{"formula": "bare Ru(0001) slab", "case": "(cyclopentadienyl)trimethoxohafnium adsorbed on a full inhibitor layer of aniline (bound by aniline → C6H6N* + ½ H2; 1.9 per nm²), surface cell area 1.57 nm²", "xc": "r2SCAN+rVV10", "remark": "not checked against measurements", "molecular adsorption energy (negative if bound) [eV]": -1.18}
{"formula": "bare TiN(100) slab", "case": "TiCl4 adsorbed on a full inhibitor layer of aniline (bound by aniline → C6H6N* + ½ H2; 4.5 per nm²), surface cell area 1.78 nm²", "xc": "r2SCAN+rVV10", "remark": "not checked against measurements; its electronic state is in doubt; the adsorbed precursor has a lower state, perhaps behind a barrier", "molecular adsorption energy (negative if bound) [eV]": -0.43}
{"formula": "amorphous SiO2 surface with an OH density of 4.1 nm⁻²", "case": "tricarbonyl(trimethylenemethane)ruthenium adsorbed on a full inhibitor layer of methanesulfonic acid (bound by MeSO3H + OH* → CH3SO3* + H2O; 3.4 per nm²), less one molecule per cell,, surface cell area 1.45 nm²", "xc": "optB88-vdW//r2SCAN+rVV10", "remark": "not checked against measurements; one patch of a glass that a learned potential made; the slab has a lower form", "molecular adsorption energy (negative if bound) [eV]": -1.06}
{"formula": "bare Mo(110)", "case": "MoCl5 adsorbed on a full inhibitor layer of (dimethylamino)trimethylsilane (bound by SiMe3(NMe2) → SiC5H14N* + ½ H2; 2.0 per nm²), 1.54 nm² cell", "xc": "rev-vdW-DF2//r2SCAN+rVV10", "remark": "not checked against measurements; the inhibitors move aside, over an unknown barrier", "molecular adsorption energy (negative if bound) [eV]": -2.94}
{"formula": "amorphous HfO2 surface with an OH density of 6.7 nm⁻²", "case": "HfI4 adsorbed on a full inhibitor layer of acetylacetone (enol) (bound by Hacac + OH* → C5H7O2* + H2O; 3.3 per nm²), less one molecule per cell,, surface cell area 1.19 nm²", "xc": "r2SCAN+rVV10", "remark": "not checked against measurements; includes a rearrangement of the surface; one patch of a glass that a learned potential made", "molecular adsorption energy (negative if bound) [eV]": -1.38}
{"formula": "bare W(110)", "case": "Mo(CO)6 adsorbed on a full inhibitor layer of acetylacetone (enol) (bound by Hacac → C5H7O2* + ½ H2; 2.7 per nm²), 1.48 nm² cell", "xc": "rev-vdW-DF2//r2SCAN+rVV10", "remark": "not checked against measurements", "molecular adsorption energy (negative if bound) [eV]": -0.32}
{"formula": "β-Si3N4(0001) with 6.0 Si-H and 6.0 NH per nm²", "case": "butanethiol adsorbed, 1.50 nm² cell", "xc": "rev-vdW-DF2//r2SCAN+rVV10", "remark": "not checked against measurements", "molecular adsorption energy (negative if bound) [eV]": -0.53}
{"formula": "amorphous Al2O3 with 7.2 OH per nm²", "case": "isopropoxodimethylaluminium adsorbed on a full inhibitor layer of aniline (bound by aniline + OH* → C6H6N* + H2O; 4.5 per nm²), 1.11 nm² cell", "xc": "HSE06-D3(BJ)//r2SCAN+rVV10", "remark": "not checked against measurements; one patch of a glass that a learned potential made; the slab has a lower form", "molecular adsorption energy (negative if bound) [eV]": -0.56}
{"formula": "bare Cu(111) slab", "case": "H2O adsorbed on a full inhibitor layer of 3-hexyne (bound by hexyne → C6H9* + ½ H2; 2.7 per nm²), surface cell area 1.48 nm²", "xc": "RPBE//r2SCAN+rVV10", "remark": "r2SCAN+rVV10 missed its lab check on layers' densities and losses", "molecular adsorption energy (negative if bound) [eV]": 0.18}